We ran r2SCAN meta-GGA on Co₄PrB₄ in P4₂/n, #86 and found that its average Bader volume of Pr is 17.3 Å³, its average Bader volume of Co is 10.6 Å³ and its average Bader volume of B is 8.6 Å³.

We ran r2SCAN meta-GGA on La2Pt3ZnSi4 in P-4m2 and found that its cell volume per atom is 18 Å3/atom.